Calculations on orthorhombic Mg2WO5 (space group Cmcm) with HSE06 yield a calculated smallest direct band-gap energy E_g,dir of 4.29 eV and a calculated fundamental gap including spin–orbit effects of 3.88 eV.